DFT results

Q: What does HSE give for Sr$_2$NbO$_4$ (I4/mmm, tetragonal)?
A: The heat of formation is -2.82 eV/atom.

Q: What does r²SCAN give for CuPt-ordered InGaSb2 (R3m)?
A: The heat of formation is -0.21 eV/atom.

Q: What does HSE give for Co$_4$Pd$_3$Ni$_3$ (P3m1, trigonal) (remark: doubtful: it includes the strain energy of another functional's geometry)?
A: The heat of formation is -0.07 eV/atom.

Task: estimate the MS1 result for MgZnGeSiAs$_4$ (I$\bar{4}$, tetragonal) (uniaxial [110] strain of +2.4%).
Answer: theoretical minimum vertical band gap 1.251 eV

When unstrained ZnTe (F-43m) is measured, the band gap is 2.3 eV (300 K). When unstrained ZnTe (zincblende, F-43m) is measured, the hole mass is 0.68 m_e (300 K).
Q: What does HSE give for zinc-blende ZnTe (applied [110]–[001] shear of +3.38%)?
A: The theoretical minimum vertical band gap is 2.026 eV, the hole effective mass m$_h$* harmonically averaged over directions is 0.252 m0, the E$_{strain}$ is 3.287 meV per atom and the shearing stress is 1.079 GPa.

Task: estimate the r²SCAN result for Ba3Cu4Sb4 (C2/m) (at 2 GPa).
Answer: longest Sb–neighbour distance in the first coordination sphere 2.774 Å and volume change -3.594 %

Task: estimate the MACE-MPA-0 (machine-learned potential) result for Ba2TaGeO6 (P4/mmm).
Answer: heat of formation -2.69 eV/atom

Q: What does HSE give for Ba$_6$MgCu (I4/mmm, tetragonal)?
A: The theoretical bandgap is 0.00 eV.

Q: What does GGA-PBEsol give for BaGa (P$\bar{1}$, triclinic)?
A: The bulk elastic modulus is 27 GPa.

Q: What does GGA-PBEsol give for Zn$_2$HgS$_2$Te (Imm2, orthorhombic)?
A: The lowest zone-center optical phonon frequency (negative if imaginary) is 34.29 cm-1.

Task: estimate the GGA-PBEsol result for NaMnO$_2$ (P2/c, monoclinic) (uniaxial [001] strain of +1.5%).
Answer: magnetization M 0.00 Bohr magnetons per atom

Q: What does PET-OMat-S (machine-learned potential) give for MgZrPdCd (F$\bar{4}$3m, cubic)?
A: The longitudinal sound velocity v$_l$ (polycrystalline) is 4.340 km s⁻¹, the v$_t$ (polycrystal) is 2.072 km s⁻¹ and the θ$_D$ from the mean sound velocity is 259.2 K.

Task: estimate the HLE16 result for SrZn$_2$O$_3$ (Immm, orthorhombic).
Answer: hole effective mass m$_h$* harmonically averaged over directions 1.297 m0

Task: estimate the OFR2 result for LaRu2Ga (Cmcm) (on the lattice of LaRu2Si).
Answer: D(E) averaged from about 0.2 eV below to about 0.2 eV above E$_F$ 0.725 states/eV per atom

Task: estimate the SCAN+rVV10 result for AgSmS$_2$ (R$\bar{3}$m, rhombohedral).
Answer: heat of formation -1.38 eV/atom

Task: estimate the DD-RSH-CAM result for CsRbPb$_2$Br$_6$ (P4/mmm, tetragonal) (applied [110]–[001] shear of +2.4%) (remark: doubtful: the k-points may have missed a band edge, or a crossing of bands).
Answer: theoretical bandgap 2.91 eV